Simulation summary

acetylacetone (enol) adsorbed on α-cristobalite SiO2(101) with 4.9 Si-CH3 per nm², associative (non-dissociative) adsorption at 0.61 nm⁻²; r2SCAN+rVV10 (remark: at best metastable, as a reacted form is lower in r2SCAN+rVV10); surface deformation energy: 0.04 eV; adsorbate contribution to the deformation energy: 0.02 eV; interaction energy of the deformed adsorbate and surface: -0.48 eV; nonlocal dispersion component of E_ads: -0.32 eV
MeSH adsorbed on fluorinated monoclinic HfO2(-111), with 18.3 F per nm², coverage 0.76 per nm², intact; r2SCAN+rVV10 (remark: the surface is metastable, as it has a lower form; a bond of the surface opens); surface deformation energy: 0.46 eV; adsorbate contribution to the deformation energy: 0.01 eV; interaction energy of the deformed adsorbate and surface: -1.38 eV; nonlocal dispersion component of E_ads: -0.29 eV; change in vibrational zero-point energy (ZPE) due to adsorption: 0.08 eV; highest normal-mode wavenumber of the adsorbate in the harmonic approximation: 3184 cm-1
hydrogen adatom on silicon (111) whose top-layer atoms each carry one chlorine atom, adsorbate density 0.87 nm^-2; r2SCAN+rVV10 (remark: at best metastable, as a reacted form is lower in r2SCAN+rVV10; a bond of the surface opens); surface deformation energy: 1.61 eV; interaction energy of the deformed adsorbate and surface: -2.16 eV; nonlocal dispersion component of E_ads: -0.04 eV; change in vibrational zero-point energy (ZPE) due to adsorption: 0.20 eV; highest normal-mode wavenumber of the adsorbate in the harmonic approximation: 2047 cm-1
aniline adsorbed on amorphous Al2O3 with 7.2 F per nm², associative (non-dissociative) adsorption at 0.90 nm⁻²; r2SCAN+rVV10 (remark: one small patch, and a learned potential made the glass; the surface is metastable, as it has a lower form; a bond of the surface opens); surface deformation energy: 0.62 eV; adsorbate contribution to the deformation energy: 0.08 eV; interaction energy of the deformed adsorbate and surface: -2.70 eV; nonlocal dispersion component of E_ads: -0.39 eV